Computed values

We ran r2SCAN+rVV10 on one CH4 molecule in compacted amorphous SiO₂ (at one cell's bottleneck, in a ring of 10 Si and 10 O atoms, centred 2.04 Å from the nearest atom of the undisturbed glass, closest contact H to O 2.18 Å, at the transition state) (remark: the glass is a bond-switching model) and found that its harmonic wavenumber of the guest with the glass held still (7th highest mode) is 1360 cm-1, its harmonic wavenumber of the guest with the glass held still (8th highest mode) is 1340 cm-1, its harmonic wavenumber of the guest with the glass held still (9th highest mode) is 1310 cm-1, its harmonic wavenumber of the guest with the glass held still (10th highest mode) is 520 cm-1, its harmonic wavenumber of the guest with the glass held still (11th highest mode) is 480 cm-1 and its harmonic wavenumber of the guest with the glass held still (12th highest mode) is 390 cm-1.
When one CH4 molecule in Si₂₈B₆P₄O₇₅ glass (a borophosphosilicate with Si, B and P in the atomic proportions 14:3:2) (at one cell's lowest site, centred 2.97 Å from the nearest atom of the undisturbed glass, closest contact H to O 2.52 Å, at rest) is calculated with r2SCAN+rVV10 (remark: the glass is a bond-switching model), the harmonic wavenumber of the guest with the glass held still (highest mode) is 3160 cm-1, the harmonic wavenumber of the guest with the glass held still (2nd highest mode) is 3150 cm-1, the harmonic wavenumber of the guest with the glass held still (3rd highest mode) is 3120 cm-1, the harmonic wavenumber of the guest with the glass held still (4th highest mode) is 3010 cm-1, the harmonic wavenumber of the guest with the glass held still (5th highest mode) is 1550 cm-1 and the harmonic wavenumber of the guest with the glass held still (6th highest mode) is 1540 cm-1.
We ran r2SCAN+rVV10 on one CO2 molecule in amorphous hydrogenated silicon nitride (SiN:H) with 20 atomic percent hydrogen (simulation cell Si₄₄N₆₂H₂₆) (at one cell's lowest site, centred 1.85 Å from the nearest atom of the undisturbed glass, closest contact O to H 2.11 Å, at rest) (remark: the glass is a bond-switching model; for the intact gas, which may also react with the glass) and found that its harmonic wavenumber of the guest with the glass held still (highest mode) is 2410 cm-1, its harmonic wavenumber of the guest with the glass held still (2nd highest mode) is 1350 cm-1, its harmonic wavenumber of the guest with the glass held still (3rd highest mode) is 610 cm-1, its harmonic wavenumber of the guest with the glass held still (4th highest mode) is 460 cm-1, its harmonic wavenumber of the guest with the glass held still (5th highest mode) is 270 cm-1 and its harmonic wavenumber of the guest with the glass held still (6th highest mode) is 220 cm-1.
We ran r2SCAN+rVV10 on one N2 molecule in threefold-coordinated (sp²) amorphous BN (at one cell's lowest site, centred 3.06 Å from the nearest atom of the undisturbed glass, closest contact N to N 3.09 Å, at rest) (remark: the glass is a bond-switching model; for the intact gas, which may also react with the glass) and found that its harmonic wavenumber of the guest with the glass held still (highest mode) is 2470 cm-1, its harmonic wavenumber of the guest with the glass held still (2nd highest mode) is 160 cm-1, its harmonic wavenumber of the guest with the glass held still (3rd highest mode) is 140 cm-1, its harmonic wavenumber of the guest with the glass held still (4th highest mode) is 100 cm-1, its harmonic wavenumber of the guest with the glass held still (5th highest mode) is 50 cm-1 and its harmonic wavenumber of the guest with the glass held still (6th highest mode) is 40 cm-1.
When one CO molecule in organosilicate glass (SiCOH) with CH3/Si = 1/3 (Si₃₀C₁₀O₅₅H₃₀ model) (at one cell's bottleneck, in a ring of 11 Si and 11 O atoms, centred 1.73 Å from the nearest atom of the undisturbed glass, closest contact O to H 2.29 Å, at the transition state) is calculated with r2SCAN+rVV10 (remark: the glass is a bond-switching model), the harmonic wavenumber of the guest with the glass held still (highest mode) is 2140 cm-1, the harmonic wavenumber of the guest with the glass held still (2nd highest mode) is 280 cm-1, the harmonic wavenumber of the guest with the glass held still (3rd highest mode) is 190 cm-1, the harmonic wavenumber of the guest with the glass held still (4th highest mode) is 140 cm-1 and the harmonic wavenumber of the guest with the glass held still (5th highest mode) is 90 cm-1.
When one CO2 molecule in organosilicate glass (SiCOH) with one methyl group to each Si (modelled as Si22C22O33H66) (at one cell's bottleneck, centred 1.48 Å from the nearest atom of the undisturbed glass, closest contact O to H 2.48 Å, at the transition state) is calculated with r2SCAN+rVV10 (remark: the glass is a bond-switching model), the harmonic wavenumber of the guest with the glass held still (highest mode) is 2410 cm-1, the harmonic wavenumber of the guest with the glass held still (2nd highest mode) is 1360 cm-1, the harmonic wavenumber of the guest with the glass held still (3rd highest mode) is 630 cm-1, the harmonic wavenumber of the guest with the glass held still (4th highest mode) is 630 cm-1, the harmonic wavenumber of the guest with the glass held still (5th highest mode) is 150 cm-1 and the harmonic wavenumber of the guest with the glass held still (6th highest mode) is 130 cm-1.
When one HCl molecule in amorphous hydrogenated silicon carbide (a-SiC:H) containing 42 at.% hydrogen (Si₄₀C₄₄H₆₀ model) (at one cell's bottleneck, centred 1.48 Å from the nearest atom of the undisturbed glass, closest contact H to H 0.96 Å, at the transition state) is calculated with r2SCAN+rVV10 (remark: the glass is a bond-switching model; for the intact gas, which may also react with the glass; the gas reacts beyond the saddle), the harmonic wavenumber of the guest with the glass held still (highest mode) is 1500 cm-1, the harmonic wavenumber of the guest with the glass held still (2nd highest mode) is 960 cm-1, the harmonic wavenumber of the guest with the glass held still (3rd highest mode) is 660 cm-1, the harmonic wavenumber of the guest with the glass held still (4th highest mode) is 340 cm-1 and the harmonic wavenumber of the guest with the glass held still (5th highest mode) is 210 cm-1.
When one CH4 molecule in hydrogenated amorphous silicon carbonitride (SiCN:H) with 39% H (modelled as Si36N22C28H54) (at one cell's bottleneck, centred 1.97 Å from the nearest atom of the undisturbed glass, closest contact H to H 1.91 Å, at the transition state) is calculated with r2SCAN+rVV10 (remark: the glass is a bond-switching model; one of the path's saddles is unconfirmed, so the barrier may be too low), the harmonic wavenumber of the guest with the glass held still (7th highest mode) is 1340 cm-1, the harmonic wavenumber of the guest with the glass held still (8th highest mode) is 1330 cm-1, the harmonic wavenumber of the guest with the glass held still (9th highest mode) is 1320 cm-1, the harmonic wavenumber of the guest with the glass held still (10th highest mode) is 490 cm-1, the harmonic wavenumber of the guest with the glass held still (11th highest mode) is 400 cm-1 and the harmonic wavenumber of the guest with the glass held still (12th highest mode) is 300 cm-1.